Calculated properties

Formula, Space group, System, Functional, Remark, Result
Fe6ZnHgC2, Fm-3m, -, DFT (PBE), doubtful, mixing energy relative to Fe3ZnC and Fe3HgC in the Pm-3m structure 13.98 meV atom⁻¹
o-zirconium ruthenium phosphide (010), -, 3.9 Å film, DFT (PBE), doubtful: it includes the strain energy of another functional's geometry, surface energy 2.16 J m⁻²